Calculated properties

Compound	Symmetry	Method	Net moment [μB/atom]
CoLi$_{2}$Sn	P$\bar{3}$m1, No. 164	PBE	0.08